{"compound": "Ag6 Ca8 Sr1", "space_group": "R3̄", "method": "r²SCAN", "plasma energy ħω_p [eV]": 3.10, "vF,rms [×10⁵ m/s]": 3.54, "figure of merit ρ0λ [×10⁻¹⁶ Ω m²]": 20.1, "smallest intraband plasma frequency [eV]": 2.99, "Drude plasma energy (maximum over directions) [eV]": 3.31, "resistivity scaling figure of merit ρλ for the best axis [×10⁻¹⁶ Ω m²]": 17.6}